Calculated properties

Zn3SnHg2S6 in P1 by MACE-MPA-0 (machine-learned potential) => V/N 24.2 Å^3/atom